First-principles data

We ran RPA, on RPBE's structures on tetragonal NbCoRu (110) (I4mm) (sites: 1) and found that its E_ads(H) from the RPA is -0.69 eV.
When cubic Cu3AsTe4 (110) (P-43m) (sites: 1) is calculated with RPA, on RPBE's structures, the E_ads(H) from the RPA is 0.09 eV.
When orthorhombic Sr3Pd2Cu3 (001) (Cmcm) is calculated with RPA, on RPBE's structures, the E_ads(H) from the RPA is -0.27 eV, the ΔE_ads of CO at the RPA level is -1.08 eV and the RPA adsorption energy of H relative to that of CO is 0.80 eV.
When tetragonal HfRhCu2 (112) (I4/mmm) is calculated with RPA, on RPBE's structures, the E_ads(H) from the RPA is -0.55 eV.
We ran RPA, on RPBE's structures on orthorhombic Ca2Pt2Sb (112) (Immm) (sites: 2) and found that its E_ads(H) from the RPA is -0.50 eV, its ΔE_ads of CO at the RPA level is -0.99 eV and its RPA adsorption energy of H relative to that of CO is 0.49 eV.
We ran RPA, on RPBE's structures on D024 TiPd3 (0001) (P63/mmc) and found that its E_ads(H) from the RPA is -0.59 eV, its ΔE_ads of CO at the RPA level is -1.03 eV and its RPA adsorption energy of H relative to that of CO is 0.44 eV.
When the (010) surface of V2Mn3Ga (Cmmm) (sites: 1) is calculated with RPA, on RPBE's structures (remark: relaxed again to a volume 8% smaller than its try's), the E_ads(H) from the RPA is -0.78 eV, the E_ads(N) from the RPA is -1.67 eV and the E_ads(H) − E_ads(N) (RPA) is 0.89 eV.
We ran RPA, on RPBE's structures on orthorhombic YPd2Cu2Ag (011) (Imm2) and found that its E_ads(H) from the RPA is -0.56 eV, its ΔE_ads of CO at the RPA level is -0.94 eV and its RPA adsorption energy of H relative to that of CO is 0.39 eV.
We ran RPA, on RPBE's structures on the (11-21) surface of LaIr3Ge2 (P6/mmm) and found that its E_ads(H) from the RPA is -0.79 eV.
When D019 Fe3Sn (0001) (sites: 1) is calculated with RPA, on RPBE's structures, the E_ads(H) from the RPA is -0.66 eV.
We ran RPA, on RPBE's structures on triclinic YPd4Au7 (010) (P-1) and found that its E_ads(H) from the RPA is -0.48 eV, its ΔE_ads of CO at the RPA level is -1.12 eV and its RPA adsorption energy of H relative to that of CO is 0.64 eV.
When monoclinic FeCo3B4 (111) (Pm) (sites: 1) is calculated with RPA, on RPBE's structures, the E_ads(H) from the RPA is -0.32 eV, the ΔE_ads of CO at the RPA level is -0.99 eV and the RPA adsorption energy of H relative to that of CO is 0.67 eV.
We ran RPA, on RPBE's structures on C54 TiSi2 (111) (sites: 1) and found that its E_ads(H) from the RPA is -0.17 eV, its ΔE_ads of OH at the RPA level is -0.66 eV and its RPA adsorption energy of H relative to that of OH is 0.49 eV.
When rhombohedral Pt4Ag (0001) (R-3m) (sites: 2) is calculated with RPA, on RPBE's structures, the E_ads(H) from the RPA is -0.40 eV, the ΔE_ads of CO at the RPA level is -1.25 eV and the RPA adsorption energy of H relative to that of CO is 0.86 eV.
When monoclinic Sc6O5 (021) (C2/m) (sites: 1) is calculated with RPA, on RPBE's structures, the E_ads(H) from the RPA is -1.23 eV.
We ran RPA, on RPBE's structures on the (101) surface of MgPd6Pb (P4/mmm) and found that its E_ads(H) from the RPA is -0.67 eV, its ΔE_ads of CO at the RPA level is -1.49 eV and its RPA adsorption energy of H relative to that of CO is 0.82 eV.